Calculated properties

Calculations on orthorhombic W2Ni2OsSi in Cmcm, No. 63 with DFT (r2SCAN) yield a net spin moment of 0.0 μB/atom. Calculations on PbICl in Pnma with rev-vdW-DF2 yield a net spin moment of 0.0 μB/atom.